Computed values

crystal  symmetry  system  functional  remark  result
freestanding (001)-oriented tetragonal HfO₂ (P42/nmc) thin film with a thickness of 6 cation layers  -  indexing cell 3.6 Å × 3.6 Å × 5.2 Å, NH₃ uptake of 2 per 25 Å² per side  r2SCAN+rVV10  the same calculation in HSE06 missed its lab check; it may have no barrier to the lower form; sensitive to the arrangement of H; only metastable; the k-mesh can miss a band edge  bulk-referenced ionization potential (average of the two surfaces) 4.63 eV
amorphous 2:1:1 indium-gallium-zinc oxide  -  In atom (with a share of the trapped electrons; neighbours O at 2.11, 2.17, 2.20 and 2.21 Å; nearest metal In at 2.86 Å; 3.76 Å from the defect) at an O vacancy holding one H (charge -1; as H on metal; the missing O was bonded to 1 In and 2 Ga; nearest metals Ga at 1.9 Å, In at 2.0 Å, Ga at 2.7 Å, Zn at 3.1 Å and Zn at 3.3 Å)  HSE06 on r2SCAN geometries  such values missed their lab check, which had only other elements; a learned potential made the glass; it may ionize in a larger cell; metals trap two of the electrons, and in HSE06 such forms are almost never as stable as charge +1; the sign means little, as η is near 1  C_Q (e²qQ/h) of ¹¹⁵In 264 MHz; electric field gradient asymmetry parameter 0.89
the gas-phase ion-pair formation e⁻ + MoF5(SH) → MoF4(SH)⁺ + F⁻ + e⁻  -  -  r2SCAN-D4//ωB97X-D3(BJ)  not checked against measurements  thermodynamic threshold energy at 0 K 9.53 eV
a single W adatom on one layer of pseudomorphic Pd on W(110)  -  -  r2SCAN+rVV10  the added element's arrangement is assumed  adatom–Pd bond length (shortest) at the lowest-barrier diffusion transition state 2.48 Å; zTS − z_top(clean) for the lowest-barrier hop 2.05 Å; Bader charge at the saddle point of the lowest-barrier hop 0.38 e; Hirshfeld spin moment (absolute value) of the diffusing adatom at the top of the lowest hopping barrier 3.39 Bohr magnetons
dissociation of adsorbed PH₂ into adsorbed PH and an adsorbed H atom on Si-terminated IrSi(011) (axes b < a < c)  -  -  r2SCAN+rVV10//rev-vdW-DF2  the same calculation in rev-vdW-DF2 missed its lab check  activation barrier relative to the adsorbed reactant 0.65 eV
dissociative electron attachment to gas-phase SeS₂ yielding SeS⁻ + S  -  -  B2GP-PLYP-D3(BJ)//ωB97X-D3(BJ)  not checked against measurements  thermodynamic threshold energy at 0 K 0.32 eV
gas-phase reaction MoOCl4 + Si(NH2)(OSiH3)3 → Mo(OSi(OSiH3)3)(NH2)Cl4  -  second reactant: a molecular model of an amino group on oxide; surface modeled: silicon oxynitride  r2SCAN-D4//ωB97X-D3(BJ) (ωB97X-V for some structures)  not checked against measurements  H(TS) − H(separated reactants) at 298 K on the singlet (S = 0) surface 64.5 kJ/mol
the reaction CHNH2* → CNH2* + H* on Si-terminated tetragonal WSi2(112)  -  -  optB88-vdW//rev-vdW-DF2  the same calculation in rev-vdW-DF2 missed its lab check; the surface itself rearranges  activation barrier relative to the adsorbed reactant 0.99 eV
loss of one Cl atom from adsorbed Al(CH₃)₂Cl₂ to the Al/Sc-terminated Al₃Sc(111) surface, leaving Al(CH₃)₂Cl* and Cl*  -  -  rev-vdW-DF2  -  r(Al···Cl) of the scissile bond in the transition structure 2.62 Å; imaginary frequency of the transition state (magnitude, rigid slab) 62 cm⁻¹; q_ads(TS), net Bader charge -0.85 e; ΔZPE‡ (forward) -0.01 eV
HBr adsorbed on clean Si(100)-p(2×2) with tilted dimers, 0.8 molecules nm⁻²  -  reaction HBr(g) → HBr(surface, split or whole), in-plane supercell area: 1.18 nm2  HSE06//r2SCAN+rVV10  r2SCAN+rVV10 missed its lab check on metals  integral reaction energy at this coverage, averaged from zero coverage -2.82 eV
regular Al-O bonding site near the all-amorphous interface of Al₂O₃ on In₃GaZn₂O₈  -  0.0 Å into the amorphous Al2O3 from interface 1, total charge 0, reaction: among the atoms of Al-O + HF, a step that breaks Zn-O, Zn-O, O-H, O-Al and Al-O and forms Ga-O, Zn-O, Zn-O, Zn-O, O-H and Al-O  RPBE + transition-state theory with a kT/h prefactor  one path at one site in one model; a more direct path may be much lower; may include a change elsewhere in the stack; not checked against measurements  log10 kf (kf in s⁻¹, ZPE-corrected) at 125 °C 6.7; log10 kf (kf in s⁻¹, ZPE-corrected) at 400 °C 9.4; log10(k_reverse [s⁻¹]) at 125 °C, incl. ZPE 4.9; log10(k_reverse [s⁻¹]) at 400 °C, incl. ZPE 8.4
bare Mo(110)  -  Sn atom (in C4H12N2Sn; bonded to 2 N, and to 4 Mo of the surface) of reacted Sn(NMe2)4 (split into C4H12N2Sn (on Mo) and 2 × C2H6N (on Mo)), coverage 0.89 per nm²  r2SCAN+rVV10  other products may be lower  shortest Sn–N bond 2.07 Å; maximum Sn–N bond length 2.20 Å; distance from Sn to the nearest surface Mo atom 2.67 Å; longest Sn–Mo bond length to the surface 3.07 Å; vertical offset Δz from the highest non-H atom of the pre-adsorption surface 2.3 Å
one Mo atom on an ideal, vacancy-free GaSe ML membrane (freestanding)  -  -  r2SCAN+rVV10  not checked against measurements; the top is a crossing of two electronic states; a trap on the path costs more to leave; assumes that the spin changes freely  through-sheet diffusion barrier from where the atom lands 0.42 eV
an adatom of Bi on free-standing monolayer 1T-ZrSe2  -  -  rev-vdW-DF2  a carrier spreads over the cell; its spin or shape changed in this method; not checked against measurements  binding energy of the free neutral atom to the sheet (positive if bound) 1.33 eV
rock salt AlN with compensating vacancies on 2.08% of the cation sites and compensating vacancies on 2.08% of the N sites  -  no external stress, supercell composition Al₄₇N₄₇  r2SCAN+rVV10  this method missed its lab check  relative energy with respect to the wurtzite phase 242.1 meV per formula unit
ZrO2  Pca21  Ti on Zr's site  r2SCAN with HSE06 band edges  less sure for a partly filled d or f shell; the carriers may be the host's own; a charge may not be stable; the host's gap may be too narrow; this method missed its lab check  (+2/0) level relative to the valence band maximum 0.88 eV; (+2/0) level's depth below the conduction band minimum 4.62 eV
low quartz (silica)  -  Naᵢ-C_Si complex, charge +1, atom: Na with 6 O at 2.18 to 2.49 Å and 1 C at 2.72 Å, part of the defect  r2SCAN ΔSCF  such values missed their lab check, which had only other elements  Na 1s XPS chemical shift vs. interstitial Na (q = +1) -0.16 eV; initial-state component of the Na 1s XPS chemical shift, referenced to the sodium interstitial in the +1 charge state -0.16 eV; final-state screening term in ΔEB(Na 1s) relative to Na_i(q = +1) 0.00 eV
clean Cu(111)  -  ordered monolayer of the amine C6H7N (R-NH2 → RNH2*, R = phenyl), coverage 3.64 molecules nm⁻², 1 per surface cell  r2SCAN+rVV10 on rev-vdW-DF2 geometries  this kind of calculation missed its lab check; such changes were mostly too negative  coating-induced work function change -1.83 eV
wurtzite Al0.67Sc0.33N with Mg on 8.33% of the cation sites and Ti on 8.33% of the cation sites  -  stress-free, one quasi-random Al24Sc16Ti4Mg4N48 cell  r2SCAN+rVV10  -  ρ 3.420 g/cm³; effective polar phonon frequency perpendicular to c 600 cm⁻¹; effective polar phonon frequency parallel to c 443 cm⁻¹
La/Al co-doped SrTiO₃ perovskite (6 La replacing Sr and 6 Al replacing Ti per 8 f.u.)  -  one quasi-random cell, stress-free, space group Ama2, pseudocubic axes a ≤ b ≤ c, single domain at 0 K and fixed strain  r2SCAN+rVV10 with PBEsol's Born charges and ε∞  this method missed its lab check; omits the quantum motion that keeps real SrTiO3 non-polar  min. principal dielectric constant (static) 28.2; intermediate principal static relative permittivity 28.7; max. principal static k-value 34.4
H atom loss from gaseous CH₂SiH₃ to form SiH₂CH₂  -  parent molecule: silylmethyl radical  PBE0-D3(BJ)//ωB97X-D3(BJ)  not checked against measurements  D_0 2.42 eV
porous OSG low-k dielectric (SiCOH) with Si:CH3 = 3:2 (represented by Si₂₇C₁₈O₄₅H₅₄)  -  one H2O molecule, single-cell bottleneck, center-to-nearest-atom distance 2.9 Å in the pristine glass, closest approach 2.08 Å between H and O  transition-state theory on r2SCAN+rVV10  this method missed its lab check on average over such films; the glass is a bond-switching model; may hold only below about 10^5 Pa; a lower path may be missing; uncertain by an order of magnitude or more; a real film may be far more permeable  log₁₀[P/(mol m⁻¹ s⁻¹ Pa⁻¹)] (that cell, dilute gas, 25 °C) -10.4
β-Si3N4(0001) with 6.0 NH2 and 6.0 NH per nm²  -  etch step (*N)2(*NH)GeF + HF(g) + H2O(g) → (*N)2GeF2···*NH2 + H2O(g) (HF adding across the Ge-N back bond (to *NH), with H2O as the proton's relay; Ge in place of the reacting Si atom), 1.50 nm² cell  r2SCAN+rVV10  -  newly formed Ge–F bond distance in the product state 1.83 Å; newly formed N–H bond distance in the product state 1.05 Å
non-crystalline HfO₂ layer over a non-crystalline Al₂O₃ underlayer  -  O atom (bonded to 1 H at 1.00 Å and 3 Hf at 2.14 to 2.34 Å; bonded to the added H; 4.2 Å into the amorphous HfO2 from the interface) at interstitial H (charge +1; 4.7 Å into the amorphous HfO2 from the interface) in a stack  HSE06 ΔSCF  atoms' shifts narrowly missed their lab check; one small model of the interface  defect-induced shift in the O 1s binding energy of the same atom 1.92 eV